{"formula": "MoW2N3", "sg": "#139", "xc": "r2SCAN+SOC", "electronic density of states near the Fermi level (within about 0.2 eV) [states/eV per atom]": 0.306}
{"formula": "Rb4WS4", "sg": "#215", "xc": "optB88-vdW", "electronic density of states near the Fermi level (within about 0.2 eV) [states/eV per atom]": 1.062}
{"formula": "W6Mo", "sg": "#69", "xc": "PBE", "electronic density of states near the Fermi level (within about 0.2 eV) [states/eV per atom]": 0.489}
{"formula": "CoRu", "sg": "R-3m", "case": "on the lattice of CoFe", "xc": "PBE", "electronic density of states near the Fermi level (within about 0.2 eV) [states/eV per atom]": 1.138, "mean magnitude of the group velocity on the Fermi surface [10⁵ m/s]": 4.774, "max. atomic spin moment ms [Bohr magnetons]": 0.000}